| Formula | Space group | System | Method | Remark | Result |
|---|---|---|---|---|---|
| potassium gold bromide KAuBr3 | C2/m | (100) facet, film thickness 16.2 Å | optB88-vdW | - | calculated smallest valence-to-conduction band gap at the same k-point 0.584 eV |
| Mg-Pt compound Mg5Pt2 | P-1 | neutral Mg vacancy (next to 8 Mg and 4 Pt), 28-atom simulation cell | r²SCAN | - | average DOS within approximately ±0.4 eV of the Fermi level 0.341 states/eV per atom |
| KNbO3 | Amm2 | - | HSE06 | - | calculated maximum gap around the Fermi energy 3.615 eV; calculated HOMO-LUMO gap 3.615 eV |
| Pd-In compound PdIn4 | P4/nbm | (001) facet, film thickness 5.8 Å | r²SCAN | - | average DOS within approximately ±0.2 eV of the Fermi level 0.546 states/eV per atom |
| Fe-Ni compound FeNi5 | P4/mmm | (110) facet, film thickness 3.5 Å | SOGGA | - | workfunction 4.9 eV |
| Ca2Cu2PAs(11-20) surface | P-6m2 | film thickness 4.1 Å | r²SCAN | - | surface energy 1.1 J/m² |
| Sc-Zr-Ni-Ga compound ScZrNi4Ga2 | Amm2 | - | BEEF-vdW | - | average DOS within approximately ±0.4 eV of the Fermi level 0.638 states/eV per atom |
| Cu2C3S3 | P-1 | substitutional Cd impurity at the Cu site (site 3 of 3), 1/8 substitution | r²SCAN | doubtful: the average over energy may be far from the value at the Fermi level itself, and can even change the other way | average DOS within approximately ±0.4 eV of the Fermi level 0.147 states/eV per atom |